Calculated properties

Compound, Case, Theory, Remark, Result
amorphous indium-zinc oxide (1:2 In:Zn), "Zn atom (bonded to 4 O; 3.98 Å from the defect) at an O vacancy (charge +2; the missing O was bonded to 4 Zn; nearest metals Zn at 2.0 Å, Zn at 2.1 Å, Zn at 2.3 Å, Zn at 2.5 Å and Zn at 3.5 Å)", r²SCAN, "such values missed their lab check; a learned potential made the glass; includes a lasting rearrangement of the glass; the sign means little, as η is near 1", zinc-67 quadrupolar coupling C_Q 17.3 MHz; EFG asymmetry parameter η 0.96
"amorphous multicomponent oxide with In, Ga and Zn cations in a mole ratio of 2:1:2", "Zn atom (bonded to 5 O; 3.67 Å from the defect) at an O vacancy (charge +2; the missing O was bonded to 2 In, 1 Ga and 1 Zn; nearest metals Zn at 2.0 Å, Ga at 2.5 Å, In at 2.6 Å, In at 2.7 Å and Ga at 2.8 Å)", HSE06 on r2SCAN geometries, such values missed their lab check; a learned potential made the glass, zinc-67 quadrupolar coupling C_Q 22.1 MHz
amorphous indium-zinc oxide (1:1 In:Zn), "Zn atom (bonded to 5 O; 3.00 Å from the defect) at interstitial H (charge +1; as a hydroxyl; nearest metals In at 2.4 Å, Zn at 2.4 Å, In at 2.7 Å, Zn at 2.7 Å and In at 2.7 Å)", HSE06 on r2SCAN geometries, such values missed their lab check; a learned potential made the glass, zinc-67 quadrupolar coupling C_Q -35.6 MHz
amorphous indium-zinc oxide (1:5 In:Zn), "Zn atom (bonded to 4 O; 2.51 Å from the defect) at two interstitial H from a split H2 (charge 0; as one H on metal and a hydroxyl; the metals nearest to either H are Zn at 1.6 Å, Zn at 2.4 Å, Zn at 2.5 Å, In at 2.6 Å and In at 2.7 Å)", LAK on r2SCAN geometries, such values missed their lab check; a learned potential made the glass; includes a lasting rearrangement of the glass, zinc-67 quadrupolar coupling C_Q 11.4 MHz
amorphous In-Ga-Zn oxide (In:Ga:Zn = 5:1:6), "Zn atom (bonded to 4 O at 1.97 to 2.01 Å), defect-free, quenched sample 6", r²SCAN, such values missed their lab check; a learned potential made the glass, zinc-67 quadrupolar coupling C_Q 14.7 MHz; EFG asymmetry parameter η 0.59
amorphous InGaZnO4 generated with a cooling rate of 270 K/ps, "Zn atom (bonded to 4 O; to 3 O without the defect; 2.52 Å from the defect) at interstitial H (charge +1; as a hydroxyl; nearest metals Zn at 2.3 Å, Zn at 2.5 Å, Ga at 2.7 Å, Ga at 3.0 Å and In at 3.0 Å)", r²SCAN, such values missed their lab check; a learned potential made the glass, zinc-67 quadrupolar coupling C_Q 17.6 MHz; EFG asymmetry parameter η 0.15
amorphous gallium-zinc oxide (1:1 Ga:Zn), "Zn atom (bonded to 5 O; 3.28 Å from the defect) at interstitial H (charge -1; as H on metal; nearest metals Ga at 1.6 Å, Ga at 2.5 Å, Zn at 2.7 Å, Ga at 2.8 Å and Zn at 3.0 Å)", r²SCAN, such values missed their lab check; a learned potential made the glass; usually not the lowest form at this charge; includes a lasting rearrangement of the glass, zinc-67 quadrupolar coupling C_Q 30.1 MHz; EFG asymmetry parameter η 0.57
amorphous Ga-Zn oxide (Ga:Zn = 1:5), "Zn atom (bonded to 4 O; 3.99 Å from the defect) at an O vacancy holding one H (charge -1; as H on metal; the missing O was bonded to 4 Zn; nearest metals Zn at 1.6 Å, Zn at 1.8 Å, Zn at 2.1 Å, Zn at 2.3 Å and Zn at 3.1 Å)", r²SCAN, "such values missed their lab check; a learned potential made the glass; it may ionize in a larger cell; metals trap two of the electrons, and in HSE06 such forms are almost never as stable as charge +1", zinc-67 quadrupolar coupling C_Q -20.8 MHz; EFG asymmetry parameter η 0.28
amorphous In-Zn oxide (In:Zn = 1:3), "Zn atom (bonded to 4 O; 2.49 Å from the defect) at two interstitial H from a split H2 (charge 0; as one H on metal and a hydroxyl; the metals nearest to either H are Zn at 1.6 Å, Zn at 1.7 Å, Zn at 2.5 Å, Zn at 2.5 Å and In at 2.7 Å)", LAK on r2SCAN geometries, such values missed their lab check; a learned potential made the glass; includes a lasting rearrangement of the glass, zinc-67 quadrupolar coupling C_Q -15.2 MHz
"amorphous multicomponent oxide with In, Ga and Zn cations in a mole ratio of 1:3:6", "Zn atom (bonded to 4 O at 1.93 to 2.05 Å), defect-free, quenched sample 5", HSE06 on r2SCAN geometries, such values missed their lab check; a learned potential made the glass, zinc-67 quadrupolar coupling C_Q -16.8 MHz
"amorphous multicomponent oxide with In, Ga and Zn cations in a mole ratio of 1:2:1", "Zn atom (bonded to 3 O and 1 H; to 4 O without the defect; 1.77 Å from the defect) at an O vacancy holding two H (charge +2; as one H on metal and a hydroxyl; the missing O was bonded to 1 In, 1 Ga and 1 Zn; nearest metals Zn at 1.9 Å, Ga at 2.1 Å, In at 2.9 Å, Ga at 3.3 Å and Ga at 3.3 Å)", LAK on r2SCAN geometries, such values missed their lab check; a learned potential made the glass, zinc-67 quadrupolar coupling C_Q 14.5 MHz
amorphous gallium-zinc oxide (2:1 Ga:Zn), "Zn atom (bonded to 4 O; 3.24 Å from the defect) at an O vacancy holding one H (charge +1; as H on metal; the missing O was bonded to 3 Ga; nearest metals Ga at 1.6 Å, Ga at 2.2 Å, Ga at 2.7 Å, Zn at 3.2 Å and Ga at 3.5 Å)", HSE06 on r2SCAN geometries, such values missed their lab check; a learned potential made the glass, zinc-67 quadrupolar coupling C_Q 13.8 MHz
amorphous In-Ga-Zn oxide (In:Ga:Zn = 1:1:2), "Zn atom (bonded to 4 O at 1.95 to 2.07 Å), defect-free, quenched sample 8", HSE06 on r2SCAN geometries, such values missed their lab check; a learned potential made the glass, zinc-67 quadrupolar coupling C_Q -21.1 MHz
amorphous Ga-Zn oxide (Ga:Zn = 1:2), "Zn atom (bonded to 4 O; 2.10 Å from the defect) at an O vacancy holding one H (charge +1; as H on metal; the missing O was bonded to 1 Ga and 2 Zn; nearest metals Ga at 1.7 Å, Zn at 2.0 Å, Zn at 2.1 Å, Ga at 3.0 Å and Zn at 3.4 Å)", HSE06 on r2SCAN geometries, such values missed their lab check; a learned potential made the glass, zinc-67 quadrupolar coupling C_Q 29.5 MHz
"amorphous multicomponent oxide with In, Ga and Zn cations in a mole ratio of 2:1:3", "Zn atom (bonded to 5 O at 1.94 to 2.50 Å), defect-free, quenched sample 4", r²SCAN, "such values missed their lab check; a learned potential made the glass; the sign means little, as η is near 1", zinc-67 quadrupolar coupling C_Q 17.8 MHz; EFG asymmetry parameter η 0.98
"amorphous multicomponent oxide with In, Ga and Zn cations in a mole ratio of 2:3:1", "Zn atom (bonded to 5 O; 3.86 Å from the defect) at an O vacancy with one H 3.9 Å away (charge -1; as H on metal; the missing O was bonded to 1 In, 2 Ga and 1 Zn; the metals nearest to the vacant site are Zn at 1.5 Å, Ga at 1.8 Å, Ga at 2.1 Å, Zn at 2.6 Å and In at 3.6 Å)", LAK on r2SCAN geometries, "such values missed their lab check; a learned potential made the glass; metals trap two of the electrons, and in HSE06 such forms are almost never as stable as charge +1; the sign means little, as η is near 1", zinc-67 quadrupolar coupling C_Q 18.8 MHz
"amorphous multicomponent oxide with In, Ga and Zn cations in a mole ratio of 1:1:4", "Zn atom (bonded to 4 O; 3.47 Å from the defect) (the lower in coupling of 2 such) at an O vacancy (charge 0; the missing O was bonded to 2 Ga and 2 Zn; nearest metals Ga at 1.5 Å, Ga at 1.6 Å, Zn at 2.5 Å, Zn at 2.8 Å and Zn at 3.3 Å)", HSE06 on r2SCAN geometries, such values missed their lab check; a learned potential made the glass; includes a lasting rearrangement of the glass, zinc-67 quadrupolar coupling C_Q -8.1 MHz
amorphous In-Zn oxide (In:Zn = 2:1), "Zn atom (bonded to 4 O; 3.99 Å from the defect) at an O vacancy holding one H (charge -1; as H on metal; the missing O was bonded to 4 In; nearest metals In at 2.0 Å, In at 2.2 Å, In at 2.3 Å, In at 2.6 Å and Zn at 3.5 Å)", r²SCAN, "such values missed their lab check; a learned potential made the glass; it may ionize in a larger cell; metals trap two of the electrons, and in HSE06 such forms are almost never as stable as charge +1", zinc-67 quadrupolar coupling C_Q 14.7 MHz; EFG asymmetry parameter η 0.74
amorphous indium-zinc oxide (5:1 In:Zn), "Zn atom (bonded to 4 O; 3.00 Å from the defect) at an O vacancy holding two H (charge 0; as two H on metals; the missing O was bonded to 3 In; nearest metals In at 2.0 Å, In at 2.1 Å, In at 2.2 Å, In at 3.3 Å and Zn at 3.3 Å)", HSE06 on r2SCAN geometries, such values missed their lab check; a learned potential made the glass, zinc-67 quadrupolar coupling C_Q -13.1 MHz
amorphous In-Ga-Zn oxide (In:Ga:Zn = 3:2:1), "Zn atom (bonded to 5 O; 2.85 Å from the defect) at interstitial H (charge +1; as a hydroxyl; nearest metals In at 2.3 Å, In at 2.5 Å, In at 2.6 Å, Zn at 2.7 Å and In at 2.8 Å)", HSE06 on r2SCAN geometries, such values missed their lab check; a learned potential made the glass, zinc-67 quadrupolar coupling C_Q -27.6 MHz
"amorphous multicomponent oxide with In, Ga and Zn cations in a mole ratio of 10:1:1", "Zn atom (bonded to 4 O at 1.91 to 2.05 Å), defect-free, quenched sample 6", HSE06 on r2SCAN geometries, such values missed their lab check; a learned potential made the glass, zinc-67 quadrupolar coupling C_Q 25.4 MHz